{"formula": "H-covered Ge(110) surface, apart from the reacting sites", "case": "reaction SiH2Cl* → SiH* + HCl(g) (elimination from an adsorbed fragment; the group's Cl leaves with one of its own H atoms) at two bonded surface atoms (Ge-SiH2Cl and Ge-H), 1.36 nm² cell", "xc": "ωB97M-V//r2SCAN+rVV10 with a CCSD(T) cluster correction", "remark": "not checked against measurements", "reaction energy to the separated products [eV]": 3.05, "ΔE_rxn (adsorbed products, before desorption) [eV]": 2.86, "desorption energy E_des (gaseous product) [eV]": 0.19}
{"formula": "Ag₃O", "sg": "P3̄1m", "case": "r2SCAN structure", "xc": "LAK", "remark": "it has a gap, or nearly one, in some functional, so may be no metal", "vF (Fermi-surface average) [×10⁵ m/s]": 3.53}
{"formula": "monoclinic (P21/c) Hf0.5Zr0.5O2 with Y on 6.25% of the cation sites and compensating vacancies on 1.56% of the O sites", "case": "clamped to the polar phase's (111) plane at +2% biaxial strain, in its own lowest orientation, one quasi-random Hf15Zr15Y2O63 cell", "xc": "r2SCAN+rVV10", "Bader charge of Y (average) [e]": 2.24, "Bader charge of Hf (average) [e]": 2.71, "Bader charge of Zr (average) [e]": 2.67, "Bader charge of O (average) [e]": -1.35}
{"formula": "a-InGaZnO₄ (cooling rate 270 K/ps)", "case": "In atom (bonded to 6 O; 3.47 Å from the defect) at interstitial H (charge +1; as a hydroxyl; nearest metals Ga at 2.3 Å, Zn at 2.5 Å, Zn at 2.7 Å, In at 2.8 Å and In at 3.5 Å)", "xc": "r2SCAN meta-GGA", "remark": "not checked against measurements; a learned potential made the glass; includes a lasting rearrangement of the glass; without the cell's charged background, about 0.2 eV higher per unit of positive charge; with the core hole its sign may differ", "initial-state In 1s core-level binding energy shift relative to the In average in the defect-free film [eV]": -0.67, "change in the atom's initial-state In 1s binding energy on introducing the defect [eV]": 0.26}
{"formula": "gas-phase reaction BMe2F → BMeF + Me", "xc": "a collision-limit estimate on ωB97M(2)//PBE0-D3(BJ)", "remark": "not checked against measurements", "upper bound on log10(k∞/s⁻¹) at 200 °C": -30.7, "upper bound on log10(k∞/s⁻¹) at 300 °C": -22.0, "upper bound on log10(k∞/s⁻¹) at 400 °C": -16.0}
{"formula": "AuCd-type MoIr", "case": "(111) top surface, current along [1-10], single crystal with fully diffuse surfaces", "xc": "r2SCAN + a Boltzmann size-effect model", "remark": "not checked against measurements; its bulk resistivity comes from a calculation that missed its lab check; the phonons aren't converged", "square-wire resistivity at 295 K and 5 nm linewidth [μΩ-cm]": 24.7, "square-wire resistivity at 295 K and 10 nm linewidth [μΩ-cm]": 18.0, "square-wire resistivity at 295 K and 20 nm linewidth [μΩ-cm]": 14.5}
{"formula": "wurtzite GaN with 8.33% La on the cation sublattice", "case": "(0001) film at +3% biaxial strain, one quasi-random Ga44La4N48 cell", "xc": "DFT-LDA", "remark": "not checked against measurements", "cell parameter a [Å]": 3.319, "cell length c [Å]": 5.112}
{"formula": "beta-Si₃N₄", "sg": "P6₃/m", "case": "V_Si defect, in its lowest form at each charge", "xc": "r2SCAN meta-GGA", "remark": "not checked against measurements", "(0/−1) charge transition level above the VBM [eV]": 0.64, "shift per unit pressure of the (0/-1) defect level measured from the valence band edge, ET − EV [meV/GPa]": 0, "d(EC − ET)/dp, 0/-1 level [meV/GPa]": 14}
{"formula": "surface reaction CH₃(ads) + O(ads) → CH₂(ads) + OH(ads) on Pt(111)", "xc": "harmonic transition-state theory on optB88-vdW//rev-vdW-DF2", "remark": "the same calculation in rev-vdW-DF2 missed its lab check on barriers", "log10 k_fwd (s⁻¹ per site, unit coverages) at 200 °C": -2.8, "log10 k_fwd (s⁻¹ per site, unit coverages) at 300 °C": -0.2, "log10 k_fwd (s⁻¹ per site, unit coverages) at 400 °C": 1.6, "300 °C reverse rate constant per site at unit coverages, log10(k/s⁻¹)": 2.3}
{"formula": "missing O atom with Cl added, near the boundary of amorphous SiO₂ on amorphous InGaZnO₄", "case": "1.3 Å into the amorphous InGaZnO4 from interface 1", "xc": "HSE06 hybrid DFT", "remark": "one site in one model; a lower structure may be missing; not checked against measurements", "reaction energy for defect passivation using Cl₂ molecules as source or sink of atoms, Fermi level at the middle of the amorphous InGaZnO₄ band gap (exothermic negative) [eV]": -0.48, "passivation reaction energy at the midgap Fermi level of amorphous InGaZnO₄, HCl consumed and 1/2 H₂ formed (negative if exothermic) [eV]": 0.50}
{"formula": "Rh self-diffusion along the coincidence interface of Rh(111) with Ti-terminated TiN(111)", "case": "matched at 16:13 surface cells, rotated by 13.9°, TiN strained by -0.4% and -0.4%", "xc": "DFT (PBEsol)", "remark": "the same calculation in r2SCAN missed its lab check; an idealized interface", "diffusion activation energy along [1̄01], including any defect formation [eV]": 3.46, "diffusion activation energy along [12̄1], including any defect formation [eV]": 3.46, "activation energy in the easiest direction minus the bulk value [eV]": -0.62}
{"formula": "Pca2_1 Hf₀.₅Zr₀.₅O₂:Si with 6.25% Si on the cation sublattice and 1.56% uncompensated O vacancies on the O sublattice", "case": "stress-free, one quasi-random Hf15Zr15Si2O63 cell, single domain, axis 1 the long one and 3 along the polarization as counted from fluorite", "xc": "r2SCAN meta-GGA", "remark": "not checked against measurements; the polar phase is strongly distorted", "e33 [C/m²]": -1.66, "e31 [C/m²]": -2.12, "e32 [C/m²]": -1.42, "e15 [C/m²]": -0.40, "e24 [C/m²]": 0.63}
{"formula": "4H-SiC(0001), with one H on each top Si atom, after replacing 3.1 H per nm² by F", "case": "reaction H(surface) + 1/2 F2(g) → F(surface) + 1/2 H2(g), 0.98 nm² cell", "xc": "r2SCAN+rVV10", "remark": "this method missed its lab check on metals; on the hexagonally stacked one of this polytype's two terraces", "cumulative average reaction energy up to this coverage, starting from zero [eV]": -4.21}
{"formula": "a-HfO₂ functionalized with OH at 6.7 groups/nm²", "case": "surface O atom (bonded to H and Hf, and to Mo of the adsorbate; 1.9 Å below the adsorbate-free surface's top heavy atom) beside intact adsorbed MoO2Cl2, coverage 0.84 per nm²", "xc": "r2SCAN on r2SCAN+rVV10 geometries", "remark": "one small patch, and a learned potential made the glass", "Bader charge on O in the ground state [e]": -1.28, "final-state partial charge on O from Bader analysis, including the charge of the core hole [e]": -0.82}
{"formula": "Si-rich a-SiN:H with 13 at.% H (Si₅₂N₅₆H₁₆ model)", "case": "reaction Si-N + H2O → Si-OH + H-N of one molecule with one Si-N bond, at one 1.81 Å bond picked for a low product, with the attacked Si bonded to 1 H, 2 N and 1 Si, and the leaving N to 3 Si at angles of 107° and 133° to the bond", "xc": "r2SCAN on r2SCAN+rVV10 geometries", "remark": "barely checked against measurements; the glass is a bond-switching model; probably about 0.2 eV too low, to judge by coupled cluster on molecules; includes a lasting rearrangement of the glass", "TS energy (relative to the isolated molecule and bare glass) [eV]": 0.81}
{"formula": "the gas-phase dissociation MgCl(SMe) → MgCl + SMe", "xc": "CCSD(T)//ωB97X-D3(BJ)", "remark": "not checked against measurements", "bond dissociation energy at 0 K [eV]": 3.20}
{"formula": "α-cristobalite SiO₂(101) with single silanols (one OH per surface Si) at 4.9 per nm²", "case": "reaction O-GaEt2* + NH3 → O-GaEt(NH2)* + C2H6 (co-reactant's ligand exchange; following O-H* + GaEt3 → O-GaEt2* + C2H6; the grafted Ga is bonded to one O and one OH of the surface), 1.63 nm² cell", "xc": "HSE06-D3(BJ)//r2SCAN+rVV10", "remark": "r2SCAN+rVV10 missed its lab check on barriers", "Ea from the adsorbed state [eV]": 1.27, "energy of the transition state above the separated reactants [eV]": 0.24, "reverse reaction barrier relative to the adsorbed product state [eV]": 0.94}
{"formula": "ScSi", "sg": "Cmcm", "case": "Sc_Si–V_Si defect complex", "xc": "r2SCAN meta-GGA", "remark": "not checked against measurements; uses lower magnetic states in which it wasn't relaxed", "pair binding energy (> 0 is attractive) for Si vacancy and Sc on Si's site [eV]": 1.28}
{"formula": "In-doped 4H-SiC (P6₃mc, 1.0×10²¹ cm⁻³, 2.08% of Si sites substituted)", "case": "periodic array of neutral dopants, site beside 4 C (hexagonal), at the undoped r2SCAN lattice, site symmetry 3m, no spin-orbit coupling", "xc": "LAK on r2SCAN geometries", "remark": "the same calculation in HSE06 missed its lab check; another form is close in energy, and other methods may prefer it", "calculated host band gap change from the same number of free holes alone (jellium countercharge, no dopant atoms) [eV]": 0.026, "optical mass of the pristine host at the same hole density with compensating jellium [m0]": 1.07, "unscreened intraband plasma energy ħω_p of the undoped host cell charged with an equal number of holes in jellium [eV]": 1.14}
{"formula": "gas-phase reaction InMe(OH)2 → In(OH)2 + Me", "xc": "a collision-limit estimate on PBE0-D3(BJ)", "remark": "not checked against measurements", "upper bound on log10(k∞/s⁻¹) at 200 °C": -10.1, "upper bound on log10(k∞/s⁻¹) at 300 °C": -5.2, "upper bound on log10(k∞/s⁻¹) at 400 °C": -1.8}
{"formula": "the gas-phase dissociation InMeBr2⁺ → InBr2⁺ + CH3", "xc": "ωB97M-V//ωB97X-D3(BJ)", "remark": "not checked against measurements", "fragmentation energy at 0 K [eV]": 0.89}
{"formula": "B20 PdAl", "xc": "rev-vdW-DF2", "remark": "counts from a falsely ferromagnetic state of an element", "ΔHf(298 K), harmonic approximation [eV/atom]": -0.905}
{"formula": "oxygen ad-atom on a free-standing GaS sheet one layer thick", "xc": "HSE06 hybrid DFT", "remark": "the same atoms are lower as another defect; such sites, shapes and spins missed their lab check", "net spin polarization N_↑ − N_↓ in the +1 charge state [Bohr magnetons]": 1, "nearest-neighbor O–S distance in charge state +1 [Å]": 1.50, "O height above the top atomic layer in charge state +1 [Å]": 1.32, "Bader partial charge on the O atom, cell charge +1 [e]": -1.12, "net spin polarization N_↑ − N_↓ in the 0 charge state [Bohr magnetons]": 0.0, "nearest-neighbor O–S distance in charge state 0 [Å]": 1.58}
{"formula": "electron-attachment-induced cleavage of vapor-phase CH₂ClI into neutral CH₂Cl and the atomic iodine anion", "xc": "B2GP-PLYP-D3(BJ)//ωB97X-D3(BJ)", "remark": "not checked against measurements", "thermochemical threshold at 0 K [eV]": -0.88}
{"formula": "Na₂Si₂O₅ with an amorphous structure", "case": "reaction Si-O + H2O → Si-OH + H-O of one molecule with one Si-O bond, at one 1.67 Å bond picked for a low product, with the attacked Si bonded to 4 O, and the leaving O to 2 Si and 1 Na at angles of 92° and 150° to the bond", "xc": "transition-state theory on r2SCAN+rVV10", "remark": "not checked against measurements; a learned potential made the glass; other bonds change too; the search is unsure in glasses with a metal; rough, as the saddle's unstable mode wasn't resolved; no tunnelling or back reaction", "log₁₀ of the pseudo-first-order rate constant per bond in s⁻¹, in equilibrium with gas at 1 bar and 400 °C": -0.5, "log₁₀ of the pseudo-first-order rate constant per bond in s⁻¹, in equilibrium with gas at 1 bar and 900 °C": 1.6}
{"formula": "amorphous In-Ga-Zn oxide (In:Ga:Zn = 4:1:1)", "case": "In atom (neighbours O at 2.06, 2.09, 2.11, 2.13 and 2.21 Å; nearest metal Ga at 3.13 Å; 2.48 Å from the defect) at an O vacancy (charge +2; the missing O was bonded to 3 In and 1 Ga; nearest metals Ga at 2.1 Å, In at 2.5 Å, In at 2.5 Å, In at 2.6 Å and Zn at 2.8 Å)", "xc": "r2SCAN meta-GGA", "remark": "such values missed their lab check, which had only other elements; a learned potential made the glass", "¹¹⁵In quadrupole coupling C_Q (eQV_zz/h) [MHz]": 142, "ηQ": 0.44}
{"formula": "diamond cubic Si", "sg": "Fd-3m", "case": "Sn on Si's site next to a vacancy of Si, in the lowest form on its migration path", "xc": "DFT (PBEsol)", "remark": "the same calculation in r2SCAN missed its lab check", "minimum principal component of the elastic dipole tensor, charge state -1, Fermi level at the valence band maximum (positive for expansion) [eV]": -19.5, "elastic dipole P_mid (intermediate eigenvalue, positive for outward expansion of the crystal), charge -1, EF = VBM [eV]": -4.0, "largest elastic dipole eigenvalue at charge -1, Fermi energy at the valence-band maximum (positive if the lattice expands) [eV]": 0.9}
{"formula": "clean copper (110) surface", "case": "reaction Hf(NMe2)4 → Hf(NMe2)3* + NMe2* (Hf(NMe2)4 = tetrakis(dimethylamido)hafnium) at a full inhibitor layer of butanethiol (bound by BuSH → C4H9S* + ½ H2; 5.6 per nm²), 1.08 nm² cell, gas at 10 Pa", "xc": "transition-state theory on r2SCAN+rVV10", "remark": "not checked against measurements; a surface atom is drawn up, over an unknown barrier; from a constrained structure, not a true saddle; the inhibitors move aside, over an unknown barrier; with estimated vibrations", "log10(A / s⁻¹) for the reaction from the adsorbed state at 250 °C": 9.9, "log10 k_fwd (k_fwd in s⁻¹, adsorbed reactant) at 250 °C": -30.7}
{"formula": "clean NiSi(010) surface (indexed in Pnma with b as the shortest axis)", "case": "surface Si atom (bonded to 4 Ni and Si, and to F of the adsorbate; 0.1 Å above the adsorbate-free surface's top heavy atom; one of 2 alike) beside reacted MoF6 (split into F4Mo (on Ni and Si) and 2 × F (on Si)), coverage 0.89 per nm²", "xc": "PBEsol ΔSCF on r2SCAN+rVV10 geometries", "remark": "its lab check passed, but had no case like this; the thin slab distorts; the surface is metastable, as it has a lower form; other products may be lower", "Si 2p3/2 binding energy (referenced to the Fermi level, calibrated to one measured line) [eV]": 100.26, "Si 2p3/2 binding energy shift relative to the substrate peak [eV]": 0.49}
{"formula": "wurtzite GaN with Zr on 6.25% of the cation sites and compensating vacancies on 2.08% of the cation sites", "case": "stress-free, one quasi-random Ga44Zr3N48 cell", "xc": "DFT-LDA", "remark": "not checked against measurements", "cell parameter a [Å]": 3.182, "cell length c [Å]": 5.157}
{"formula": "O at the Ir(111)/α-Al₂O₃(0001) coincidence interface with Al-terminated α-Al₂O₃", "case": "one solute atom per 0.77 nm², matched at 3:1 surface cells, rotated by 30°, Al2O3 strained by -1.1% and -1.1%", "xc": "DFT (PBEsol)", "remark": "the same calculation in r2SCAN missed its lab check; an idealized interface, with no sites tried inside the Al2O3; the cell's two interfaces act on each other across the thin layer", "change in Griffith work of interfacial separation per solute atom (Rice-Wang, negative if embrittling), solute on the iridium fracture surface [eV]": -2.21}
{"formula": "gaseous NCl2", "case": "name: nitrogen dichloride", "xc": "B2GP-PLYP-D3(BJ)//ωB97X-D3(BJ)", "remark": "not checked against measurements", "vertical ionization energy [eV]": 10.16, "adiabatic ionisation energy [eV]": 10.00, "vertical electron affinity (VEA) [eV]": 1.59, "adiabatic electron affinity (anion is a weakly bound complex of fragments) [eV]": 2.15, "negative-ion vertical detachment energy (ion made up of loosely held fragments) [eV]": 4.03}